First-principles data

According to r2SCAN+rVV10, θ-TaN has a density of states within about 0.4 eV of the Fermi level of 0.039 states/eV per atom.

At the HSE06 level, a (010) film of TiCoNi2Al2 (about 12 Å thick (on the ordered crystal's own axes)) shows a work function of 4.9 eV.